Calculated properties

orthorhombic PdAg (Pmmn) by rev-vdW-DF2 → bulk modulus 136 GPa
orthorhombic MgZn4O5 (Immm) by MACE-MPA-0+D3(BJ) (machine-learned potential) → bulk modulus 186 GPa
tetragonal MoRh3Pt4 (I4/mmm) by PET-OMat-S (machine-learned potential) → bulk modulus 244 GPa
rhombohedral Sn2Ge3S2Se3 (R3m) by PET-OMat-S (machine-learned potential) → bulk modulus 33 GPa
tetragonal IrGa4Al (I4/mcm) by PET-MAD-S 1.6 (machine-learned potential) → bulk modulus 102 GPa
TiPd2Au4 (C2/m) by PET-MAD-S 1.6 (machine-learned potential) → bulk modulus 140 GPa
tetragonal V5ReRu4 (P4/mmm) by DFT (PBEsol) → bulk modulus 280 GPa
RuNi3 (Pm-3m) by WC → bulk modulus 255 GPa
MgYRh2Ga2 (P-3m1) by MACE-MPA-0 (machine-learned potential) → bulk modulus 89 GPa
trigonal MgBeHg2Te4 (P3m1) by r2SCAN meta-GGA → bulk modulus 42 GPa
RhHf (Pm-3m) by optB88-vdW → bulk modulus 187 GPa
orthorhombic Ti3TaCo4Si4 (Pmm2) by MACE-MPA-0 (machine-learned potential) → bulk modulus 184 GPa